Calculated properties

Within LAK with a full core hole on r2SCAN geometries, an O atom (of a hydroxyl; neighbours Zn at 1.99 Å (which has 4 O), Zn at 2.04 Å (6 O), In at 2.15 Å (6 O); H at 1.007 Å; 1.01 Å from the defect) at interstitial H (charge +1; as a hydroxyl; nearest metals Zn at 2.3 Å, Zn at 2.3 Å, Zn at 2.6 Å, Zn at 2.6 Å and In at 2.8 Å) in InGaZnO4 in the amorphous phase (1 eV broadening, energies calibrated against the measured ZnO peak) (remark: such values missed their lab check; a learned potential made the glass) is found to have a photon energy at which the O K-edge absorption cross section first reaches 0.25 Mb of 533.45 eV, an O K-edge XAS centroid (528–548 eV) of 540.10 eV, a location of the 1st of 5 maxima in the O K-edge absorption cross-section of 535.3 eV, an O K-edge XAS peak position (peak 2 of 5) of 537.5 eV, a position of the 3rd of 5 oxygen K-edge X-ray absorption peaks of 539.5 eV and an O K-edge XANES peak energy (peak 4 of 5) of 541.0 eV.